Formula  Symmetry  Case  Method  Remark  Result
Ir2ZnGa  P4/mmm  -  MACE-MPA-0 (machine-learned potential)  -  volume 14.0 Å³ per atom
4H-SnS2  P63mc  Sc substitutional on Sn (Sc_Sn), 1 in every 8 substituted  HSE06+D3(BJ)  -  substitution energy -2.25 eV
Cs2PbCl2Br2(100) slab  I4/mmm  8.4 Å slab  HISS  -  ionization energy 6.22 eV
V2Al3(001) slab  P4132  10.0 Å slab  HSE06 hybrid DFT  doubtful: it includes the strain energy of another functional's geometry  surface energy 1.78 J/m²
FeAlO4  I41md  neutral Fe antisite on the Al site (Fe_Al), supercell size: 36 atoms, reference: pure elements  WC  not the ground state; doubtful: it includes the strain energy of another functional's geometry  formation energy 3.52 eV
BaAgSn6  P4/mmm  -  r2SCAN meta-GGA  -  lattice constant a 4.885 Å; lattice constant c 10.22 Å; density 6.518 g/cm³; mean distance to the nearest neighbour 3.101 Å; mean distance from Ba to its 16 nearest neighbours 3.991 Å
W7Cr6  R-3m  -  DFT-LDA  doubtful: it includes the strain energy of another functional's geometry  formation energy 0.12 eV per atom
Ir4PtAl5  P4/mmm  Si substituting for Al (next to 8 Ir), 1 in 20  r2SCAN meta-GGA  -  density of states within about 0.4 eV of the Fermi level 0.202 states/eV per atom
NbRuAl2  P4/mmm  Cd substitutional on Al (Cd_Al), doped with 25% cadmium  r2SCAN meta-GGA  -  density of states within about 0.4 eV of the Fermi level 0.633 states/eV per atom
MnIrCoPb  Imm2  -  HSE12s  -  magnetic moment 1.52 μB per atom
Sc3Ir2Ga4  -  (001) thin film, about 14 Å thick, orientation given in the ordered crystal's axes, with zinc in place of the outermost gallium  r2SCAN meta-GGA  -  density of states within about 0.2 eV of the Fermi level 0.596 states/eV per atom
TaMo2N3  P-31m  neutral vacant N site (Va_N), 36-atom host supercell  r2SCAN meta-GGA  doubtful: the average over energy may be far from the value at the Fermi level itself, and can even change the other way  density of states within about 0.4 eV of the Fermi level 0.394 states/eV per atom
YBiO2I2  P4mm  two-dimensional crystal, 3 layers thick  BEEF-vdW  -  calculated band gap 1.55 eV
KZnSb  P-6m2  Al substitutional on Zn (Al_Zn), 1 in every 8 substituted  HSE12s  doubtful  net spin moment of the cell 0.000 μB; largest spin moment on one atom 0.000 μB
Hf3TaSe8  P2/m  -  r2SCAN+SOC  -  density of states within about 0.4 eV of the Fermi level 0.277 states/eV per atom
stannite Cu2CdSnSe4  I-42m  Nb substitutional on Cu (Nb_Cu), 1 in every 8 substituted  r2SCAN meta-GGA  -  lattice constant a 5.886 Å; lattice constant c 11.71 Å; mean distance from the doped site to its 4 nearest neighbours 2.505 Å; change in volume per atom 3.258 %